Simulation summary

compound, symmetry, case, theory, lowest ω_opt(Γ) (< 0 if imaginary) [1/cm], one-third of the trace of the high-frequency dielectric tensor, n∞ (orientational average)
monoclinic Zn2Be2TeSe3, Pm, -1% biaxial strain in the (100) plane, DFT-PBEsol, 50.81, 7.178, 2.679